Computed values

Calculations on the (100) surface of Ag3Sn (I4/mmm) (8.4 Å film) with BLYP (remark: doubtful: it includes the strain energy of another functional's geometry) yield a γ_surf of 0.3 J/m2.
With DFT-PBEsol, we obtain for the point defect Mn_Ni (next to 3 Co, 2 Fe and 7 Ni) in FeCo7Ni4 (Cm) (1-in-12 replacement) a substitutional energy of 0.3 eV.
With MACE-MPA-0+D3(BJ) (machine-learned potential), we obtain for Zn2SeTe (Cm) a K_0 of 56 GPa.
With HISS, we obtain for RbZnP(11-20) surface (P63/mmc) (10.1 Å thick film) a computed electronic band gap of 2.1 eV.
Calculations on Ba4PBiO (I4mm) with DFT-PBEsol yield a reciprocal of the direction-averaged inverse hole effective mass of 0.222 m0, a modulus of rigidity (Hill average) of 17.48 GPa, an E_VRH of 45.34 GPa, an elastic stiffness constant C11 of 59.91 GPa and an elastic stiffness constant C12 of 30.49 GPa.
Calculations on Zr3Ti2Ag (P4/mmm) with DFT-PBEsol (remark: without LO-TO splitting) yield a highest-frequency Γ mode without LO–TO splitting of 231 cm-1.
Calculations on the point defect V_Sr⁰ in SrCu4As2 (P42/mnm) (28-atom supercell, elemental reference states) with DFT-r2SCAN yield a defect formation enthalpy ΔH_f of 3.4 eV.
With DFT (LDA), we obtain for the (010) surface of Al5PAsSb3 (Imm2) (8.4 Å film) a VBM depth below vacuum of 5.0 eV.
With r2SCAN+rVV10, we obtain for AgRh3Pt5 (Fmm2) (remark: doubtful: it includes the strain energy of another functional's geometry) a formation energy of 0.1 eV per atom.
With DFT-HSE06, we obtain for Mg5Hf3(110) surface (P4/mmm) (8.8 Å thick film) a computed electronic band gap of 0.0 eV.
With HSE06+D3(BJ), we obtain for a (11-20) surface slab of MgHgI2 (about 8 Å thick, orientation given in the ordered crystal's axes, with chlorine in place of the outermost iodine) a computed electronic band gap of 2.6 eV.
Calculations on Sc2TeSe (P-6m2) with WC (remark: doubtful: it includes the strain energy of another functional's geometry) yield a formation energy of -1.5 eV per atom.